DFT results

We ran hybrid DFT (HSE06) on the point defect Cr(Al) in AlN (charge -2, spin 5/2, about C3v symmetry, nucleus: Al with 4 N at 1.82 to 1.91 Å, 3.16 Å from the atom with the most spin, mean of 3 alike) and found that its quadrupole coupling eQVzz/h of ²⁷Al is -5.80 MHz, its field-gradient asymmetry η is 0.05, its net spin on the atom (in its Voronoi cell) is 0.011 electrons, its net s spin on the atom (in its PAW sphere) is 0.002 electrons, its net p spin on the atom (in its PAW sphere) is 0.002 electrons and its net d spin on the atom (in its PAW sphere) is 0.003 electrons.